Simulation summary

Compound; Case; Method; Remark; Result
the reaction cyclo[CCCH(O)CCHCH]* → CCHCHCCCHO* on Mo(111); -; harmonic transition-state theory on rev-vdW-DF2; this method missed its lab check on barriers; "log10 of the forward rate constant in s⁻¹ at 200 °C 11.4; log10 of the forward rate constant in s⁻¹ at 300 °C 11.7; log10 of the forward rate constant in s⁻¹ at 400 °C 11.9; log10 of the reverse rate constant in s⁻¹ at 300 °C -0.5"
gas-phase dissociative ionization e⁻ + TaEtCl → TaEt + Cl⁺ + 2 e⁻; -; PBE0-D3(BJ)//ωB97X-D3(BJ); "not checked against measurements; a ground state's spin is unsure"; thermochemical reaction threshold ΔE(0 K) 18.22 eV
Si(CH3)3(ads) → Si(CH3)2(ads) + CH3(ads) on Al-terminated theta-CuAl2(001); -; optB88-vdW//rev-vdW-DF2; not checked against measurements; energy change of the surface reaction, each species adsorbed on its own -0.08 eV
clean TiN(100) surface; "reaction Ru(EtCp)2 → C14H17Ru* + H* (by C-H scission, on the surface's metal atoms; Ru(EtCp)2 = bis(ethylcyclopentadienyl)ruthenium) at a full inhibitor layer of benzotriazole (bound by benzotriazole → C6H4N3* + ½ H2; 5.0 per nm²), less one molecule per cell,, lateral cell area: 1.78 nm²"; r2SCAN+rVV10; "not checked against measurements; from a constrained structure, not a true saddle"; "ETS − E(separated reactants) 3.02 eV; activation energy from the adsorbed state 3.70 eV; ETS(inhibited) − ETS(uninhibited), each at its best site 2.69 eV"
an isolated pair of neutral Ne and Bi atoms; lowest electronic state found, relative to the separate atoms; scalar-relativistic PBE0; not checked against measurements; "two-body interaction energy at 0.6 Å separation 722.4 eV; two-body interaction energy at 0.7 Å separation 429.6 eV; two-body interaction energy at 0.8 Å separation 268.6 eV"
the reaction AlH(CH3)2* → AlH(CH3)* + CH3* on Al/Sc-terminated Al3Sc(111) precovered with 16.4 Al per nm²; 1.16 nm² cell; r2SCAN+rVV10//rev-vdW-DF2; "the same calculation in rev-vdW-DF2 missed its lab check on clean surfaces' barriers; the surface itself rearranges; counts from the reactant's rearranged layer"; "ETS − E(gas-phase reactant) -1.21 eV; transition-state destabilization relative to the clean surface, both energies referenced to the gas (positive = less stable) 0.07 eV"
[Ru(C2H4N4)(H2O)5]3+ (solvent: water); "octahedral, doublet, ligand bound by 1 ring N, protonated at ring N; ligand, in any protonation state: 3-amino-1,2,4-triazole"; B3LYP-D4/C-PCM with no outer waters; -; "bond length r(O-H) at the H bearing the most positive charge 0.974 angstrom; ZPE correction 547.7 kJ mol⁻¹; number of atoms coordinated to Ru 6"
electron-impact ion-pair formation from gas-phase MoBr2(CO)2 producing MoBr2(CO)⁻ and CO⁺; -; CCSD(T)//ωB97X-D3(BJ); not checked against measurements; thermochemical reaction threshold ΔE(0 K) 13.07 eV